Simulation summary

r²SCAN predicts that the NiCu₄Ge (010) surface (P2₁/m, monoclinic) (treated as non-magnetic) has a γ_surf of 1.37 J m⁻².
r²SCAN predicts that NaAlO₂ (Cm, monoclinic) has an enthalpy of formation of -2.79 eV/atom. In the lab, NaAlO2 (Pna21) shows a formation enthalpy of -1133.1 kJ/mol, or -2.9359 eV/atom (298 K).
r²SCAN gives Cd₄BeS₅ (I4̄, tetragonal) a cell volume per atom of 22.6 Å3/atom.
r²SCAN predicts that LiBiS₂ (Fdd2, orthorhombic) has a net magnetization of 0.00 μB/atom.
r²SCAN predicts that the La₄Si₄O₁₃ (102̄) surface (P1̄, triclinic) has a γ_surf of 0.90 J m⁻².
r²SCAN predicts that La₃Co (Pnma, orthorhombic) has a largest local moment of 0.08 μB, a J_s of 0.04 T and an absolute spin polarisation at the Fermi level of 25 %.
HSE06, on the structure from r2SCAN, of the electrons alone, at long wavelengths predicts that 2H-SiC has a HSE06 refractive index of 2.537 and a birefringence at the HSE06 level of 0.062. As measured, SiC (P63mc) has a refractive index of 2.6686 (2H, at 500 nm). As measured, SiC (phase not stated) has a size of the birefringence of 0.043 (single crystal, at 589 nm).
r²SCAN predicts that Sn₃MoTe₃O₂F₁₆ (C2, monoclinic) has a r2SCAN high-frequency relative permittivity of 3.24.
r²SCAN gives Cd2Pt2O7 (Fd-3m) a net magnetization of 0.00 μB/atom.
r2SCAN+rVV10 gives GdBi₆Ge₅SbTe₁₄ (Cm, monoclinic) a cell volume per atom of 31.8 Å3/atom.
r2SCAN+rVV10 predicts that BiPO₄ (P2₁/m, monoclinic) has a rigidity modulus of 37 GPa and a modulus of elasticity in tension of 95 GPa.
r2SCAN+U gives BaFeO₄ (Pnma, orthorhombic) a largest local moment of 1.43 μB, a J_s of 0.00 T and a lowest energy among non-FM spin configurations, referenced to FM of -5 meV per magnetic atom.
HSE06 predicts that barium oxyapatite (Ba₁₀O(PO₄)₆) has a calculated electronic band gap of 3.82 eV.
HSE06+D3 predicts that TlAl₇P₈S₃₂ (I4̄, tetragonal) has a net magnetization of 0.00 μB/atom.
r²SCAN predicts that the neutral O vacancy in CeIn₇(BO₃)₈ (R3̄, rhombohedral) (in the oxygen-rich limit) has a formation energy of 5.43 eV.
r2SCAN+rVV10 predicts that Sc31As10S30 (P1) has a cell volume per atom of 20.6 Å3/atom.